DFT results

formula & space group & system & theory & result \\
\hline
Pd$_3$Zn$_3$Al$_2$ & Pmm2 & under an applied pressure of 3 GPa & DFT (PBE) & longest Pd–neighbour distance in the first coordination sphere 2.847 Å; ΔV/V -2.292 % \\
PtPdSi$_2$ & Pmn2$_1$ & under an applied pressure of 6 GPa & DFT (r2SCAN) & longest Pd–neighbour distance in the first coordination sphere 2.883 Å; ΔV/V -3.079 % \\
PtPdSe$_4$ & P2$_1$/c & ε$_{biax}$ = -1% in the (010) plane & DFT (PBEsol) & longest Pd–neighbour distance in the first coordination sphere 2.441 Å; strain along the (010) plane normal 0.256 % \\
FePtPdNi & Pmmm & - & DFT (PBEsol) & longest Pd–neighbour distance in the first coordination sphere 2.686 Å \\
PdNi$_3$Ag$_2$Sn$_2$ & Pm & ε$_{biax}$ = +1.5% in the (010) plane & DFT (PBE) & longest Pd–neighbour distance in the first coordination sphere 3.211 Å; strain along the (010) plane normal -1.534 % \\
Pd2GeSi & P21/m & -1.2% biaxial strain in the (001) plane & DFT (PBEsol) & longest Pd–neighbour distance in the first coordination sphere 3.043 Å; strain along the (001) plane normal 1.351 % \\
PtPdGe2 & Pmn21 & - & DFT (PBE) & longest Pd–neighbour distance in the first coordination sphere 3.023 Å \\
Fe$_2$CoPd$_3$Ni$_2$ & Pmmm & - & DFT-LDA & longest Pd–neighbour distance in the first coordination sphere 2.632 Å \\
BaPd$_2$SbBi & Pmm2 & ε$_{biax}$ = -2.4% in the (001) plane & DFT (PBE) & longest Pd–neighbour distance in the first coordination sphere 2.817 Å; strain along the (001) plane normal 2.816 % \\
PtPdSi & Amm2 & - & DFT (PBEsol) & longest Pd–neighbour distance in the first coordination sphere 2.850 Å \\
PdAuSn$_6$Bi$_2$ & P2 & ε$_{biax}$ = -2.4% in the (100) plane & DFT (PBEsol) & longest Pd–neighbour distance in the first coordination sphere 2.858 Å; strain along the (100) plane normal 3.204 % \\
PtPdGeSi & Pm & +2% biaxial strain in the (010) plane & DFT (PBEsol) & longest Pd–neighbour distance in the first coordination sphere 3.111 Å; strain along the (010) plane normal -2.896 % \\
PdCrO$_2$ & C2/m & ε$_{biax}$ = -2.25% in the (010) plane & DFT (PBE) & longest Pd–neighbour distance in the first coordination sphere 1.987 Å; strain along the (010) plane normal 2.050 % \\
PdNiSi2 & Pmn21 & +2% biaxial strain in the (010) plane & DFT-LDA & longest Pd–neighbour distance in the first coordination sphere 2.836 Å; strain along the (010) plane normal -1.694 % \\
Li$_2$Pt$_7$Pd$_7$ & C2 & ε$_{biax}$ = +1.5% in the (001) plane & DFT (PBEsol) & longest Pd–neighbour distance in the first coordination sphere 2.778 Å; strain along the (001) plane normal -1.223 % \\
Pt5PdGe2Si & Amm2 & +0.8% biaxial strain in the (001) plane & DFT (PBEsol) & longest Pd–neighbour distance in the first coordination sphere 2.896 Å; strain along the (001) plane normal -1.071 % \\
NiPd$_3$Ge$_4$ & Pm & ε$_{biax}$ = +2.4% in the (001) plane & DFT (PBEsol) & longest Pd–neighbour distance in the first coordination sphere 2.999 Å; strain along the (001) plane normal -2.741 % \\
PdNi3Si4 & Pm & +1.5% biaxial strain in the (001) plane & DFT (PBEsol) & longest Pd–neighbour distance in the first coordination sphere 2.770 Å; strain along the (001) plane normal -1.431 % \\
PtPdAuIn & Pmm2 & ε$_{biax}$ = +0.5% in the (001) plane & DFT (PBE) & longest Pd–neighbour distance in the first coordination sphere 3.048 Å; strain along the (001) plane normal -0.531 % \\
alpha-TiPd & - & - & DFT (PBE) & longest Pd–neighbour distance in the first coordination sphere 2.941 Å \\
palladium disulfide & Pbca & ε$_{biax}$ = +1.6% in the (010) plane & PBE+D3(BJ) & longest Pd–neighbour distance in the first coordination sphere 2.362 Å; strain along the (010) plane normal -0.437 % \\
PdPtSe$_4$O$_{10}$ & P$\bar{1}$ & +0.8% [001] uniaxial strain & rVV10 & longest Pd–neighbour distance in the first coordination sphere 2.065 Å; mean transverse normal strain -0.228 % \\
Co$_2$Pd & Immm & - & DFT (PBEsol) & longest Pd–neighbour distance in the first coordination sphere 2.591 Å \\
CoPdNi2Si8 & Cm & -0.8% biaxial strain in the (001) plane & DFT (r2SCAN) & longest Pd–neighbour distance in the first coordination sphere 2.476 Å; strain along the (001) plane normal 0.942 % \\